Calculated properties

ruthenium (space group Fmm2) | r²SCAN | reflectance (450 nm) 75 % | reflectance (550 nm) 73 % | reflectance (633 nm) 75 % | reflectance (650 nm) 74 %